{"formula": "the gas-phase dissociation YCl2(SH)⁺ → YCl(SH)⁺ + Cl", "xc": "ωB97M-V//ωB97X-D3(BJ)", "remark": "not checked against measurements", "energy change on dissociation at 0 K [eV]": 2.38}
{"formula": "thermal ALD of Mo on Mo(321) from MoH2Cp2, then H2O", "case": "doses: 10 Pa for 2 s then 100 Pa for 10 s, with 5 s purges", "xc": "a mean-field microkinetic model on RPBE//rev-vdW-DF2 (worse than guessing on published processes)", "remark": "this model missed its lab check; every site acts as a step edge in the model; the precursor already loosens a ligand as it lands; the model has no sink for the precursor's carbon, so any that stays limits growth; saturation is unsure, as dense layers rebuild the surface; no growth of Mo, with solid C favoured; that may be false, as this functional puts deposition too far uphill", "net growth per cycle (GPC) of Mo at 200 °C [atoms/nm²]": 0.00}
{"formula": "adsorbed CH₃CH(CH₃)OH on the Al-terminated γ-TiAl(110) surface", "xc": "RPBE//rev-vdW-DF2", "remark": "the same calculation in rev-vdW-DF2 missed its lab check", "ΔE_ads (negative for stable adsorption) [eV]": -0.28, "formation energy referenced to gas-phase CH₄, H₂O and H₂ [eV]": 2.31}
{"formula": "polar o-HfO₂ with 6.25% of the cations replaced by Ba and 3.12% of the O sites left vacant as compensation", "case": "(001) layer biaxially strained by +2%, one Hf₃₀Ba₂O₆₂ quasirandom cell, no configurational averaging", "xc": "DFT (LDA)", "remark": "not checked against measurements", "a [Å]": 5.330, "unit-cell dimension along the b axis [Å]": 5.072, "cell length c [Å]": 4.991}
{"formula": "bare Cu(111)", "case": "reaction [C4H9S]* + AlMe3 → Me* + [C4H9S]AlMe2 (AlMe3 = trimethylaluminium) at a full inhibitor layer of butanethiol (bound by BuSH → C4H9S* + ½ H2; 6.1 per nm²), less one molecule per cell,, 1.48 nm² cell", "xc": "optB88-vdW//r²SCAN+rVV10", "remark": "not checked against measurements", "ETS − E(separated reactants) [eV]": 0.71, "activation barrier from the adsorbed state [eV]": 1.29, "energy of the adsorbed products relative to the separated reactants [eV]": 0.10, "reaction energy between isolated reactants and isolated products [eV]": 0.95}
{"formula": "SiMe3(NHSiMe3) adsorbed on bare Si(100), with buckled dimers (p(2×2))", "case": "0.85 intact molecules per nm²", "xc": "r²SCAN+rVV10", "remark": "this method missed its lab check; at best metastable, as a reacted form is lower in r2SCAN+rVV10", "binding energy to the surface (negative if bound) [eV]": -1.14}
{"formula": "amorphous Al2O3 with 7.2 OH per nm²", "case": "reaction Mo(CO)6 → Mo(CO)5* + CO at a full inhibitor layer of butyl(dimethylamino)dimethylsilane (bound by SiMe2(nBu)(NMe2) + H* → SiC6H15* + C2H7N; 2.7 per nm²), less one molecule per cell,, 1.11 nm² cell", "xc": "r²SCAN+rVV10", "remark": "one patch of a glass that a learned potential made; the reference layer relaxed to a lower form; the slab has a lower form", "Mo–O distance of the forming or breaking bond in the activated complex [Å]": 2.53, "Mo–C distance of the forming or breaking bond in the activated complex [Å]": 2.60}
{"formula": "a-Si₃N₄ with 4.3 NH₂/nm² and 4.3 NH/nm²", "case": "bis(ethylcyclopentadienyl)ruthenium adsorbed on a full inhibitor layer of trichloro(propyl)silane (bound by Si(nPr)Cl3 + H* → SiC3H7Cl2* + HCl; 2.6 per nm²), supercell area of 1.16 nm²", "xc": "rev-vdW-DF2//r²SCAN+rVV10", "remark": "not checked against measurements; one patch of a glass that a learned potential made; the slab has a lower form", "molecular ΔE_ads (negative for binding) [eV]": -0.81}
{"formula": "intermediate formed en route to Mo(BCl₂O)Cl₅ in the gas-phase addition reaction between MoOCl₄ and BCl₃", "case": "singlet spin state, old bonds retained alongside the new", "xc": "ωB97M-V//ωB97X-D3(BJ)", "remark": "not checked against measurements", "ΔH_298 with respect to the isolated reactants [kJ/mol]": 44.1}
{"formula": "lone Cr atom on a substrate-free pristine 1T-PtS₂ single layer", "case": "as adsorbed", "xc": "r²SCAN+rVV10", "Bader effective charge of Cr, positive for electron loss [e]": 0.92, "Cr magnetic moment (Hirshfeld) [Bohr magnetons]": 4.33, "total spin moment M_tot [Bohr magnetons]": 6, "closest Cr–S distance [Å]": 2.40}
{"formula": "gaseous AlFI", "case": "name: fluoroiodoaluminium", "xc": "ωB97M-V//ωB97X-D3(BJ)", "IE_ad [eV]": 7.70}
{"formula": "gas-phase dissociative ionization e⁻ + Si(vinyl)F2 → Si(vinyl)F + F⁺ + 2 e⁻", "xc": "B2GP-PLYP-D3(BJ)//ωB97X-D3(BJ)", "remark": "not checked against measurements", "minimum energy thermochemically required for the reaction at 0 K [eV]": 22.42}
{"formula": "amorphous In-Ga oxide (In:Ga = 3:1)", "case": "Ga atom (neighbours O at 1.79, 1.86 and 1.87 Å; H at 1.61 Å; nearest metal In at 2.99 Å; 1.61 Å from the defect) at an O vacancy holding two H (charge +2; as one H on metal and a hydroxyl; the missing O was bonded to 1 In and 2 Ga; nearest metals In at 1.8 Å, Ga at 1.8 Å, Ga at 2.7 Å, Ga at 2.9 Å and Ga at 3.5 Å)", "xc": "r²SCAN ΔSCF", "remark": "not checked against measurements; a learned potential made the glass; without the cell's charged background, about 0.2 eV higher per unit of positive charge", "Ga 2p chemical shift in binding energy, referenced to the average of all Ga sites in the defect-free film [eV]": 0.00}
{"formula": "amorphous SiO₂ surface with 4.1 OH groups per nm²", "case": "band of the Si-O stretch of O bonded to Hf and Si (the lower in wavenumber of 2 such; one mode per cell) at the reacting site after the step O-H* + O-Hf(NEtMe)3* → (O)2Hf(NEtMe)2* + HNEtMe (earlier: Hf(NEtMe)4 binds at O-H and loses NEtMe as HNEtMe), simulation cell of 1.5 nm²", "xc": "DFT-PBEsol", "remark": "such values missed their lab check in r2SCAN+rVV10; one small patch, and a learned potential made the glass; the product may have lower forms", "vibrational frequency in the harmonic approximation [cm⁻¹]": 940}
{"formula": "one Sn atom on free-standing monolayer 1H-MoSe2 with a vacancy of one Mo and three of its Se neighbours (cut from the upper face)", "xc": "r²SCAN+rVV10", "remark": "not checked against measurements; the top is a crossing of two electronic states; assumes that the spin changes freely; leaving the opening costs more", "through-layer migration barrier for an atom landing on the upper face, relative to its landing site [eV]": 0.35, "penetration barrier from below, relative to the landing site [eV]": 0.43}
{"formula": "Rh adatom on freestanding h-BN monolayer with one B vacancy and 3 O substituents on its rim", "xc": "RPBE on r²SCAN+rVV10 geometries", "remark": "not checked against measurements", "penetration barrier through the sheet from the most stable site [eV]": 1.37}
{"formula": "cluster of 3 Ag atoms on Ta(110)", "case": "energetically preferred flat adsorption geometry", "xc": "r²SCAN+rVV10", "shortest Ag-Ag internuclear distance in the cluster [Å]": 2.91, "nearest-neighbor distance to a surface Ta atom [Å]": 2.76, "Bader net charge on the supported cluster (positive = electron-deficient) [e]": -1.20, "net Hirshfeld spin moment of the cluster [Bohr magnetons]": 0.0, "binding energy of the cluster to the surface, relative to the free cluster in the same frozen geometry (positive if bound) [eV]": 8.09}
{"formula": "Ge (Fd-3m) with As on 3.12% of the Ge sites (1.4×10²¹ cm⁻³)", "case": "periodic array of neutral dopants, at the undoped r2SCAN lattice, no spin-orbit coupling, conduction band edge taken at L", "xc": "HSE06 on r²SCAN geometries", "remark": "not checked against measurements; the Fermi level is uncertain; the sampled k-points may miss some valleys", "Fermi energy measured from the bottom of the conduction band [eV]": 0.502}
{"formula": "oxygen vacancy with incorporated fluorine near the interface between amorphous SiO₂ and the amorphous InGaZnO₄ beneath it", "case": "distance from interface 2 into the amorphous InGaZnO₄: 3.1 Å", "xc": "DFT-HSE06", "remark": "one site in one model; shallow levels aren't counted", "stable charge state across the a-InGaZnO₄ band gap [e]": 1}
{"formula": "unimolecular decomposition of the free TeH(CF₃) cation to H + Te(CF₃)⁺", "xc": "ωB97M-V//ωB97X-D3(BJ)", "remark": "not checked against measurements", "energy change on dissociation at 0 K [eV]": 2.77}
{"formula": "an antiparallel bilayer of HfSe2 in AbC AcB stacking", "case": "sites lettered from the bottom, anions in capitals, doped by two symmetric gates, carriers at 300 K, atoms held fixed, steps are vacuum above minus below, each extrapolated to the plane midway between the outermost atoms", "xc": "rev-vdW-DF2 with spin-orbit coupling", "remark": "the same calculation in r2SCAN+rVV10 missed its lab check", "potential step at an electron density of 3×10¹³ cm⁻² [mV]": 21.5}
{"formula": "an extra Sn atom in amorphous W2N", "case": "relaxed from the largest voids, mean over sites", "xc": "DFT-r2SCAN", "remark": "a learned potential made the glass", "electrons lost by Sn at the lowest-barrier hop's transition state (Bader analysis) [e]": 0.54, "VB(Sn) at the TS of the lowest-Ea hop [Å³]": 18.8, "Sn magmom at the transition state of the easiest hop [Bohr magnetons]": 0.0, "closest-atom distance from Sn at the transition state of the lowest-barrier diffusion hop [Å]": 2.32}
{"formula": "CH₃ on the mixed aluminum/nickel-terminated NiAl (110) surface", "xc": "RPBE//rev-vdW-DF2", "remark": "the same calculation in rev-vdW-DF2 missed its lab check", "ΔE_ads (negative for stable adsorption) [eV]": -1.12, "formation energy ΔEf with respect to gaseous CH₄ and H₂ [eV]": 1.25}
{"formula": "an isolated pair of neutral La and W atoms", "case": "lowest electronic state found, relative to the separate atoms", "xc": "scalar-relativistic r²SCAN", "remark": "not checked against measurements; r2SCAN's free La atom has a configuration that isn't the lowest in CCSD(T); lacks spin-orbit coupling, which matters here", "pair potential V(r) at r = 1.1 Å [eV]": 192.1, "pair potential V(r) at r = 1.2 Å [eV]": 121.4, "pair potential V(r) at r = 1.3 Å [eV]": 76.32, "pair potential V(r) at r = 1.4 Å [eV]": 47.07, "pair potential V(r) at r = 1.5 Å [eV]": 28.04, "pair potential V(r) at r = 1.6 Å [eV]": 15.82}